DFT results

When Sn_N in free-standing monolayer h-BN is calculated with hybrid DFT (HSE06), the stable charge state at midgap Fermi level is 0.00 e, the most positive thermodynamically stable charge is 1 e and the most negative stable charge state is -1 e. When the elementary step SiH₂OC(CH₃)(CHC(CH₃)(O))(ads) → acac(ads) + SiH₂(ads) on the Rh(111) surface (acac: acetylacetonate) is calculated with harmonic transition-state theory on RPBE//rev-vdW-DF2 (remark: a bond is so stretched that an adsorbate may be little more than its pieces; only an estimate, as no saddle converged; a reactant or product has no intact minimum), the log10 of the reverse rate constant in s⁻¹ at 300 °C, per site at unit coverages is 6.7. When SiClBrI⁺ formation from gas-phase SiFClBrI (e⁻ + SiFClBrI → SiClBrI⁺ + F + 2e⁻) is calculated with CCSD(T)//ωB97X-D3(BJ) (remark: not checked against measurements), the thermochemical onset at 0 K is 13.92 eV. We ran DFT-LDA on polar orthorhombic ZrO₂ with Ce substituting for 12.5% of the cations (coherently strained (001) film, 0% biaxial, disorder represented by one Zr₂₈Ce₄O₆₄ quasirandom cell, single ferroelectric domain, 1-axis long, 3-axis parallel to the fluorite-referenced polarization) (remark: not checked against measurements) and found that its piezoelectric coefficient e33 is -1.87 C/m2, its piezoelectric coefficient e31 is -0.80 C/m2, its piezoelectric coefficient e32 is -1.53 C/m2, its piezoelectric coefficient e15 is -0.05 C/m2 and its piezoelectric coefficient e24 is 0.80 C/m2. We ran r2SCAN with HSE06 band edges on a Mg interstitial in cubic C (carbon) (space group Fd3̄m) (remark: the carriers may be the host's own; a lower state may be missing; an unsure finite-size correction; such peaks were too low in GaN) and found that its luminescence band maximum for radiative capture of an electron by the defect with charge +2 is 1.81 eV. We ran ωB97M-V//ωB97X-D3(BJ) on the gas-phase dissociative ionization e⁻ + Rh(Me-amd)2 → Rh(Me-amd)⁺ + Me-amd + 2 e⁻ (Me-amd: N,N'-dimethylacetamidinato) (remark: not checked against measurements) and found that its thermochemical onset at 0 K is 10.15 eV. We ran detailed balance with unit sticking on RPBE//rev-vdW-DF2 on MoO2I adsorbed on Si-terminated hexagonal MoSi2(10-11) (remark: the same calculation in rev-vdW-DF2 missed its lab check on binding energies) and found that its log10(k_des/s⁻¹) at 200 °C is -15.1, its log10(k_des/s⁻¹) at 300 °C is -9.2 and its log10(k_des/s⁻¹) at 400 °C is -5.0. We ran B3LYP-D4/C-PCM with no outer waters on the uncharged aqueous species [Ge(C₃H₃O₄)(OH)₃] (tetrahedral, singlet, ligand bound by 1 carboxyl O, protonated at carboxyl O; ligand, in any protonation state: malonate) and found that its Ge–O(carboxyl) distance is 1.833 Å, its shortest bond distance r(Ge–OH) is 1.757 Å and its largest Ge–O(hydroxido) bond distance is 1.766 Å.